Simulation summary

* elementary reaction cyclo[C(CH₃)(SiH₂)CHCHCHCH]_ads → cyclo[C(CH₃)(SiH)CHCHCHCH]_ads + H_ads over Si-terminated ZrSi₂(021) (axis setting c < a < b): harmonic transition-state theory on optB88-vdW//rev-vdW-DF2 (remark: the same calculation in rev-vdW-DF2 missed its lab check on barriers; the barrier may be too low, as DFT didn't follow the whole path) log10 of the forward rate constant in s⁻¹ at 200 °C 9.0, log10 of the forward rate constant in s⁻¹ at 300 °C 10.0, log10 of the forward rate constant in s⁻¹ at 400 °C 10.7, base-10 logarithm of the per-site reverse rate constant in s⁻¹ at 300 °C and unit coverages 8.4
* gaseous AsI3, name: arsenic triiodide: binary-encounter-Bethe (BEB) theory on G0W0 levels//ωB97X-D3(BJ) (remark: not checked against measurements) σ_ion (total, electron impact, 10 eV) 0.410 Å², σ_ion (total, electron impact, 12 eV) 2.78 Å², σ_ion (total, electron impact, 15 eV) 7.06 Å², σ_ion (total, electron impact, 20 eV) 12.4 Å², σ_ion (total, electron impact, 30 eV) 18.3 Å², σ_ion (total, electron impact, 50 eV) 21.1 Å²
* Cl in-diffusion at γ-TiAl(110) with Al termination, indices of the four-atom cell, 1.5 Cl atoms/nm², from its most stable site on the surface to that up to 2.15 Å deep: r²SCAN+rVV10 + harmonic transition-state theory on rescaled rev-vdW-DF2 geometries and vibrations (remark: not checked against measurements; the slab may have a lower magnetic state; the saddle leads to a state with a displaced host atom) decimal logarithm of the rate constant k in reciprocal seconds at 200 °C -34.3, decimal logarithm of the rate constant k in reciprocal seconds at 300 °C -26.3, decimal logarithm of the rate constant k in reciprocal seconds at 400 °C -20.6
* m-HfO₂, (Sn(Hf) + Sn(Hf)) complex, charge +1, spin 1/2, about C1 symmetry, nucleus: Hf with 7 O at 2.03 to 2.21 Å, 2.18 Å from the atom with the most spin: r²SCAN on HSE06 geometries (remark: the isotropic part lacks core polarization) isotropic component of the ¹⁷⁷Hf hyperfine tensor -14.6 MHz, ¹⁷⁷Hf anisotropic hyperfine parameter b (A∥ = a + 2b) -0.53 MHz